Computed values

Q: What does DFT (LDA) give for BiGa2Ni4ZrHf3Sb (space group C2) (remark: doubtful: it includes the strain energy of another functional's geometry)?
A: The energy relative to the composition-weighted average of Hf3ZrNi4Ga2Sb2 and Hf3ZrNi4Ga2Bi2 in their C2 forms is 2.281 meV per atom.